Simulation summary

crystal  space group  system  functional  remark  result
ringwoodite (magnesium orthosilicate)  -  Pt dopant on a Mg site, substitution level 1/16  r²SCAN  -  total magnetic moment per cell 2 μ_B; highest spin moment of any atom 1.283 μ_B
YNi₄ZnSn₂(112̄0) surface  R3̄m, no. 166  t_film = 6.3 Å  HISS  doubtful  density of states within about 0.2 eV of the Fermi energy 0.399 states/eV per atom
Ag₂Ga₂Se₃Po  C2, no. 5  neutral Po vacancy, vs. pure elements, 32 atoms/cell  PET-MAD-S 1.6 (machine-learned potential)  -  defect formation energy 1.48 eV
La₂Pd₃InSi₄  P4̄m2, no. 115  Ag dopant on a Pd site (5-fold site), substitution level 1/12  r²SCAN  -  density of states within about 0.4 eV of the Fermi energy 0.316 states/eV per atom